[r2SCAN] Al2S2Se2Zn (C2, #5), absolute temperature 300 K: a-axis lattice thermal conductivity = 9.5 W/m-K, phonon thermal conductivity along b = 12 W/m-K, lattice thermal conductivity along the c axis = 10 W/m-K